Calculations on KPS2 (Cc) with r2SCAN meta-GGA yield a r2SCAN-calculated ε_inf of 4.16.
Calculations on RbTiF5 (Imma) with r2SCAN meta-GGA yield a r2SCAN-calculated ε_inf of 2.16.
Calculations on Cu2ZnBr4 (I-42m) with r2SCAN meta-GGA yield a r2SCAN-calculated ε_inf of 4.29.
Calculations on Tl3AsS4 (I-43m) with r2SCAN meta-GGA yield a r2SCAN-calculated ε_inf of 6.73.
Calculations on CdGeTeSe (P3m1) with r2SCAN meta-GGA yield a r2SCAN-calculated ε_inf of 12.30.
With r2SCAN meta-GGA, we obtain for K3TeSeSCl (Pm) a r2SCAN-calculated ε_inf of 3.52.
With r2SCAN meta-GGA, we obtain for CdGeN2 (Pna2_1) a r2SCAN-calculated ε_inf of 6.13.
Calculations on ZnAl2TiN4 (Pc) with r2SCAN meta-GGA yield a r2SCAN-calculated ε_inf of 5.59.